Computed values

EV93 predicts that PbMg2H6 (space group P4/mmm) has an electron effective mass of 0.45 m_0.

vdW-DF-C09 gives Y₂Si₂CN₆ (space group Immm) (remark: doubtful: the gap is so narrow that the bands may be inverted) an electron effective mass of 0.79 m_0.

vdW-DF-cx predicts that SrCaNI (space group P3̄m1) has an electron effective mass of 0.67 m_0.

HSE06+D3(BJ) predicts that TiZr₂Se₃S₃ (space group P1) (remark: doubtful) has an electron effective mass of 0.47 m_0.

r2SCAN+D4 predicts that Rb2Ra2S3 (space group C2/m) has an electron effective mass of 0.43 m_0.

MS1 predicts that Zn₂Mg₂SeTe₃ (space group R3m) has an electron effective mass of 0.14 m_0.

r2SCAN meta-GGA gives BaSrCa2O2Te2 (space group P3m1) an electron effective mass of 0.38 m_0.

r2SCAN meta-GGA gives Cu₄TiTe₄ (space group I4̄2m) an electron effective mass of 0.81 m_0.